Formula & Space group & Theory & ρ_0λ along c [10⁻¹⁶ Ω m²] & ΔE_mix vs. Fm-3m Au and Fm-3m Ag [meV per atom] \\
\hline
L10 AgAu & P4/mmm & PBE & 10.34 & -61.84 \\